Simulation summary

| Compound | Space group | Case | lab value | Theory | Remark | Theoretical energy gap [eV] |
|---|---|---|---|---|---|---|
| ZnC12 | No. 191 | constrained to the LiC12 lattice | - | rev-vdW-DF2 | - | 0.00 |
| Pd6GeSi2 | No. 174 | (0001)-plane biaxial strain: +1.5% | - | PBEsol | - | 0.00 |
| Ge2SeTe | No. 166 | - | - | HSE06@PBE | - | 0.61 |
| Zr3Ti2O10 | I4/mmm | at 4.5 GPa | - | WC | - | 1.42 |
| indium(III) phosphate | No. 152 | - | InPO4 (orthorhombic, Cmcm): band gap = 4.5 eV | r2SCAN | - | 3.83 |
| TiSnS2Se2 | No. 156 | constrained to the HfSnS2Se2 lattice | - | GLLB-SC | - | 0.90 |
| lithium aluminum disulfide | No. 156 | ε_biax = +3% in the (0001) plane, all other strains zero | - | HSE06 | - | 2.39 |
| Pt3NiSi4 | No. 26 | ε_biax = +1.5% in the (001) plane, all other strains zero | - | PBE | - | 0.00 |
| zinc-blende aluminium phosphide | No. 216 | ε = +3% along [001], all other strain components zero | unstrained AlP (zincblende, F-43m): band gap = 2.43 eV (300 K, indirect) | HSE06@PBE | - | 2.25 |
| YAuO3 | No. 155 | - | - | PBEsol | - | 0.00 |
| Cu3NbSe3S | No. 160 | - | - | HSE06 | - | 2.20 |
| In3GaO6 | No. 148 | ordered, space group R-3, 12% unlike pairs | - | rev-vdW-DF2 | - | 1.12 |
| beta-tin(II) sulfide | No. 63 | - | SnS (orthorhombic, Pnma): band gap = 1.08 eV (single crystal, 300 K, indirect, optical absorption) | rev-vdW-DF2 | - | 0.31 |
| B3Al2Sb5 | No. 5 | - | - | HSE06@PBE | - | 1.20 |
| MgZn2S3 | No. 44 | - | - | HSE06@PBE | - | 3.84 |
| strontium titanium oxide | No. 99 | - | SrTiO3 (perovskite): band gap = 3.2 eV (n-type anode, band-gap light photon energy) | rev-vdW-DF2 | - | 1.83 |
| Hf2ZrTi2N5 | No. 8 | - | - | rev-vdW-DF2 | - | 0.00 |
| In2AlAs3 | No. 119 | - | - | PBEsol | - | 0.26 |
| KNbO3 | P4mm | -0.8% biaxial strain in the (001) plane | - | HSE06@PBE | - | 3.55 |
| MoZrCN | P4/mmm | - | - | PBE | - | 0.00 |
| platinum ditelluride | - | atomically thin sheet, ε = +2.25% along the shortest lattice translation, zero transverse strain | - | PBE0@PBE | - | 1.56 |
| PbSnSbCl | No. 160 | - | - | HSE06 | doubtful: the step to a band edge, which was taken from another method's bands, may not hold here | 0.00 |
| Na3In | No. 139 | P = 6 GPa | - | PBEsol | - | 0.00 |
| titania | No. 15 | - | TiO2 (anatase, I41/amd): band gap = 3.23 eV | PBEsol | - | 3.59 |
| tetragonal lead titanium oxide | No. 99 | (001)-plane biaxial strain: -1.2% | - | HSE06 | - | 2.95 |
| Cd2SSe | P3m1 | P3m1 order with 25% unlike pairs | - | PBEsol | - | 0.62 |
| Sc4AlN5 | No. 166 | (0001)-plane biaxial strain: +2.4% | - | PBEsol | doubtful: the gap is so narrow that the bands may be crossed or inverted | 0.03 |
| SiGe | No. 51 | - | Si0.5Ge0.5 (alloy, amorphous): optical gap = 1.45 eV (film, hydrogenated a-Si,Ge:H, about 50 at.% Ge, glow discharge, Tauc plot) | LDA (VWN) | - | 0.22 |
| Na6MnCl8 | Fm-3m | +3% uniaxial strain along [110] | - | PBE0 | - | 5.89 |
| LiSbTe2 | C2/m | - | - | HSE06 | - | 0.92 |
| AlBN2 | No. 160 | - | - | GW (G₀W₀@PBE) | - | 4.65 |
| GaBO2S | No. 46 | shear strain of +1.2% between the [010] and [001] directions | - | HSE06@PBE | - | 2.69 |